Simulation summary

DFT-PBEsol run on YInAlN3 [P3m1] finished: static dielectric constant = 40.1
DFT-PBE run on BaPbHf₂O₆ [Pmm2], uniaxial strain ε = +0.8% along [001] finished: atomic volume = 14.8 Å^3/atom
DFT-PBEsol run on VNbO4 [P21/c], spins ferromagnetic (remark: doubtful: it includes the strain energy of another functional's geometry) finished: formation energy from the elements = -2.57 eV per atom
optB88-vdW run on ordered Sn₀.₅Si₀.₁₂₅Ge₀.₃₇₅ [Cm] finished: density of states N(E) averaged over approximately E_F ± 0.2 eV = 0.102 states/eV per atom